Simulation summary

1. RhPtIn₄ [P4/mmm], (001)-oriented surface, outermost layer a half layer of Pt, subsurface 2 In: r2SCAN meta-GGA E_surf 1.21 J m-2
2. HgCd3Te4 [I-42m], (001) surface, ending in half a plane of Cd over 2 Te: r2SCAN+rVV10 E_surf 0.44 J m-2
3. Tl3PO4 [P63], (13-40) surface, ending in half a plane of Tl2O2 over 2 Tl, PO, 2 O, half a plane of Tl2O2 and 2 Tl: r2SCAN meta-GGA E_surf 0.18 J m-2
4. PuSn3 [Pm-3m], (111) surface, ending in PuSn3 over PuSn3: r2SCAN meta-GGA E_surf 0.63 J m-2